Crystal	Theory	dTS(ad–Ni), shortest, lowest-barrier hop [Å]	Adatom height at the transition state of the easiest hop, relative to the clean surface's outermost atom [Å]	Bader partial charge at the lowest-barrier hop's transition state [e]	Magnitude of the adatom's Hirshfeld magnetic moment (spin only) at the easiest hop's transition state [μ_B]
isolated Mn adatom on the bare NiAl(110) surface	r²SCAN+rVV10	2.27	1.95	0.45	4.84